monoclinic K2 Nb1 O6 Ta1 (Pm, monoclinic), biaxially strained by -3% in the (001) plane | DFT-PBEsol | a-axis lattice constant 3.886 angstrom | lattice constant b 3.860 angstrom | lattice constant c 8.322 angstrom | density ρ 5.960 g/cm³ | mean NN distance 2.069 angstrom | minimum first-shell distance around K 2.729 angstrom
hexagonal Se2 Te2 V1 Y1 (P6̄m2, hexagonal) | PBE+D3(BJ) | a-axis lattice constant 3.873 angstrom | lattice constant c 11.72 angstrom | density ρ 6.030 g/cm³ | mean NN distance 2.779 angstrom
tetragonal Cu1 Ge2 O6 Zn3 (P4mm, tetragonal), at 1.5 gigapascals | rev-vdW-DF2 | a-axis lattice constant 3.850 angstrom | lattice constant c 10.91 angstrom | density ρ 5.144 g/cm³ | mean NN distance 2.026 angstrom | minimum first-shell distance around O 1.957 angstrom | maximum distance from O to its first-shell neighbors 2.153 angstrom
monoclinic As5 Ni1 Os3 Sb3 (Pm, monoclinic) | DFT-PBE | a-axis lattice constant 5.620 angstrom | lattice constant b 3.171 angstrom | lattice constant c 12.81 angstrom | density ρ 9.959 g/cm³ | mean NN distance 2.514 angstrom | conventional unit cell angle β 90.77 °
tetragonal Pd1 Ti2 Zn1 (P4/mmm, tetragonal) | DFT-PBEsol | a-axis lattice constant 3.199 angstrom | lattice constant c 5.908 angstrom | density ρ 7.349 g/cm³ | mean NN distance 2.698 angstrom | minimum first-shell distance around Zn 2.694 angstrom | maximum distance from Zn to its first-shell neighbors 3.199 angstrom
monoclinic ordered Ga₀.₇₅Al₀.₂₅Sb (Cm, monoclinic), biaxially strained by -1.2% in the (001) plane | DFT-PBEsol | a-axis lattice constant 14.20 angstrom | lattice constant b 4.283 angstrom | lattice constant c 7.558 angstrom | density ρ 5.300 g/cm³ | mean NN distance 2.633 angstrom | minimum first-shell distance around Sb 2.629 angstrom
orthorhombic Hf1 O8 Sn3 (Cmmm, orthorhombic) | DFT-PBE | a-axis lattice constant 6.836 angstrom | lattice constant b 6.856 angstrom | lattice constant c 6.482 angstrom | density ρ 7.243 g/cm³ | mean NN distance 2.091 angstrom | minimum first-shell distance around Sn 2.091 angstrom
orthorhombic O6 Pb1 Sn1 Ti1 Zr1 (Pmm2, orthorhombic) | DFT-PBEsol | a-axis lattice constant 5.586 angstrom | lattice constant b 5.597 angstrom | lattice constant c 4.331 angstrom | density ρ 6.879 g/cm³ | mean NN distance 2.013 angstrom
MgZnO2 (Cm), +2% biaxial strain in the (100) plane | DFT-r2SCAN | a-axis lattice constant 20.89 angstrom | lattice constant b 3.330 angstrom | lattice constant c 5.726 angstrom | density ρ 4.218 g/cm³ | mean NN distance 1.979 angstrom | minimum first-shell distance around Zn 1.976 angstrom
RhPtCo3Al10 (Pm), +0.75% biaxial strain in the (001) plane | DFT-PBEsol | a-axis lattice constant 5.019 angstrom | lattice constant b 4.186 angstrom | lattice constant c 11.46 angstrom | density ρ 5.248 g/cm³ | mean NN distance 2.443 angstrom | minimum first-shell distance around Co 2.375 angstrom
Ge5SiN8 (R-3m), +0.75% biaxial strain in the (11-20) plane | DFT-PBE | a-axis lattice constant 5.855 angstrom | lattice constant c 14.36 angstrom | density ρ 5.912 g/cm³ | mean NN distance 1.938 angstrom | minimum first-shell distance around Si 1.941 angstrom | maximum distance from Si to its first-shell neighbors 1.947 angstrom
orthorhombic As1 Cr3 P1 Pt1 (Pmc2₁, orthorhombic) | DFT-PBE | a-axis lattice constant 3.445 angstrom | lattice constant b 7.949 angstrom | lattice constant c 6.289 angstrom
NdYCo8Ga2 (P6/mmm) | DFT-PBE | a-axis lattice constant 5.133 angstrom | lattice constant c 7.690 angstrom
tetragonal As1 Ga1 Pd5 (P4/mmm, tetragonal), uniaxial strain ∥ [110]: +1% | DFT-PBEsol | a-axis lattice constant 3.949 angstrom | lattice constant c 6.806 angstrom | density ρ 10.59 g/cm³ | mean NN distance 2.556 angstrom | minimum first-shell distance around Ga 2.738 angstrom | maximum distance from Ga to its first-shell neighbors 2.808 angstrom; vs experiment: unstrained As1 Ga1 Pd5 (tetragonal, P4/mmm): a = 3.949, c = 6.876 Å
hexagonal Nb1 S1 Se1 (P6̄m2, hexagonal) | PBE+D3(BJ) | a-axis lattice constant 3.358 angstrom | lattice constant c 12.20 angstrom | density ρ 5.686 g/cm³ | mean NN distance 2.529 angstrom | minimum first-shell distance around S 2.476 angstrom | maximum distance from S to its first-shell neighbors 2.476 angstrom
hexagonal Cr1 N3 Ta2 (P6̄2m, hexagonal), at 6 gigapascals | DFT-PBEsol | a-axis lattice constant 5.026 angstrom | lattice constant c 2.861 angstrom | density ρ 12.10 g/cm³ | mean NN distance 1.968 angstrom | minimum first-shell distance around Cr 1.887 angstrom | maximum distance from Cr to its first-shell neighbors 1.887 angstrom